At the rVV10 level, MnMgSi (No. 129) (+2.4% uniaxial strain along [001]) shows a density of states within about 0.2 eV of the Fermi energy of 0.543 states/eV per atom, a DOS spin polarization near E_F of -2.96 %, a largest on-site spin moment of 1.887 μB, a magnetocrystalline anisotropy K per atom (K > 0 for an easy axis) of 0.079 meV atom⁻¹, a magnetocrystalline anisotropy energy per unit volume (positive values favor an easy axis) of 0.798 MJ/m³ and an element-resolved orbital moment for the most magnetic element of 0.031 μB.

According to LDA, C15 ZrCo2 (Fd-3m) (+0.5% biaxial strain in the (001) plane) has a density of states within about 0.2 eV of the Fermi energy of 1.272 states/eV per atom.

According to PBEsol, Dy2CuGa (P4/mmm) (-0.75% uniaxial strain along [001]) (remark: not the ground state) has a density of states within about 0.2 eV of the Fermi energy of 4.789 states/eV per atom, a ⟨v_F⟩ of 0.591 10⁵ m/s, a DOS spin polarization near E_F of -84.87 %, a largest on-site spin moment of 4.679 μB, a strain energy per atom of 0.197 meV atom⁻¹ and a uniaxial stress (+ tensile, − compressive) of -0.371 GPa.

At the PBEsol level, PtCu5Al4 (P3m1) (remark: doubtful) shows a density of states within about 0.2 eV of the Fermi energy of 0.301 states/eV per atom.

At the N12 level, GaFe₆Si (No. 187) shows a density of states within about 0.2 eV of the Fermi energy of 0.834 states/eV per atom, a DOS spin polarization near E_F of -7.94 % and a largest on-site spin moment of 2.048 μB.

At the WC level, CuBa₂O₂Cl₂ (No. 139) shows a density of states within about 0.2 eV of the Fermi energy of 0.132 states/eV per atom.

At the PBEsol level, Sc3Ni2Ag (P4/mmm) (-2.4% biaxial strain in the (100) plane) shows a density of states within about 0.2 eV of the Fermi energy of 0.715 states/eV per atom and an average in-plane normal stress (+ tensile, − compressive) of -3.668 GPa.

At the PBEsol level, PtScSi (No. 109) shows a density of states within about 0.2 eV of the Fermi energy of 0.625 states/eV per atom.